compound, symmetry, theory, mean atomic volume [Å³/atom]
monoclinic AlGaN6Sc4, "C2, #5", r2SCAN, 11
CoFe4, Fmmm, PET-OMat-S (machine-learned potential), 11